Computed values

PET-OMat-S (machine-learned potential) run on YCI, free-standing 2D crystal, +1.5% uniaxial strain along the shortest lattice vector finished: energy relative to the unstrained cell = 1.475 meV/atom, uniaxial stress, positive in tension = 1.335 N/m
DFT-PBEsol run on Ti5Ge3 (space group P6_3/mcm, hexagonal), (11-20)-plane biaxial strain: -3%, cell clamped out of plane (remark: doubtful) finished: energy relative to the unstrained cell = 34.68 meV/atom
MACE-MPA-0 (machine-learned potential) run on Cd4SbB3O10 (space group Cm, monoclinic), (010)-plane biaxial strain: -3%, cell clamped out of plane finished: energy relative to the unstrained cell = 15.51 meV/atom, mean in-plane stress, positive in tension = -6.918 GPa
PET-MAD-S 1.6 (machine-learned potential) run on Rb2SnI6 (space group Fm-3m), +2.4% biaxial strain in the (001) plane finished: energy relative to the unstrained cell = 1.199 meV/atom, mean in-plane stress, positive in tension = 0.228 GPa
DFT-PBEsol run on NiCo2Si6 (space group P-3m1, trigonal), biaxial ε∥ = -2.4%, (0001) plane (remark: doubtful) finished: energy relative to the unstrained cell = 16.30 meV/atom
GFN1-xTB (tight binding) run on SiGe7 (space group P-43m, cubic), biaxial ε∥ = +0.8%, (111) plane finished: energy relative to the unstrained cell = 1.309 meV/atom, mean in-plane stress, positive in tension = 1.080 GPa
optB88-vdW run on Al2ScYN4 (space group P2/m, monoclinic), (001)-plane biaxial strain: -1.5%, cell clamped out of plane finished: energy relative to the unstrained cell = 8.272 meV/atom, mean in-plane stress, positive in tension = -8.473 GPa
EAM (force field) run on Ni2Pt3Fe (space group Pmmm, orthorhombic), (001)-plane biaxial strain: +1.5%, cell clamped out of plane finished: energy relative to the unstrained cell = 8.018 meV/atom, mean in-plane stress, positive in tension = 6.564 GPa
DFT-PBEsol run on GaSc2YN4 (space group I4/mmm, tetragonal), biaxial ε∥ = -1%, (100) plane finished: energy relative to the unstrained cell = 3.383 meV/atom, mean in-plane stress, positive in tension = -4.502 GPa
SevenNet-l3i5 (machine-learned potential) run on Pt8Ge3Si5 (space group Pm, monoclinic), biaxial ε∥ = +0.5%, (001) plane finished: energy relative to the unstrained cell = 0.288 meV/atom, mean in-plane stress, positive in tension = 0.583 GPa
PET-OMAD-S (machine-learned potential) run on WTa2CN2 (space group Amm2, orthorhombic), uniaxial strain ∥ [010]: +3% finished: energy relative to the unstrained cell = 12.93 meV/atom, uniaxial stress, positive in tension = 11.93 GPa
DFT (r2SCAN) run on NaBiTi2O6 (sodium bismuth titanate) (space group R3, rhombohedral), uniaxial strain ∥ [0001]: +1.6% finished: energy relative to the unstrained cell = 1.517 meV/atom, uniaxial stress, positive in tension = 2.564 GPa
DFT-PBEsol run on GaIn3PAs3 (space group Pm, monoclinic), biaxial ε∥ = -1.2%, (100) plane finished: energy relative to the unstrained cell = 2.116 meV/atom, mean in-plane stress, positive in tension = -1.065 GPa
AM05 run on MoSeTe, sheet, +1.5% biaxial strain in its plane finished: energy relative to the unstrained cell = 6.341 meV/atom, mean in-plane stress, positive in tension = 1.897 N/m
MACE-MPA-0 (machine-learned potential) run on AlGa2InO6 (space group Cm, monoclinic), (010)-plane biaxial strain: +2%, cell clamped out of plane finished: energy relative to the unstrained cell = 9.117 meV/atom, mean in-plane stress, positive in tension = 6.021 GPa
PET-OMat-S (machine-learned potential) run on GaSc2N3 (space group Immm, orthorhombic), uniaxial strain ∥ [100]: +1.2% finished: energy relative to the unstrained cell = 1.759 meV/atom, uniaxial stress, positive in tension = 4.191 GPa